## Ta4Nb (P-1)
BEEF-vdW results
volume: 18.3 Å³ per atom

## Hf3ZrC2N2 (P4mm, #99)
HSE12s results
volume: 12.1 Å³ per atom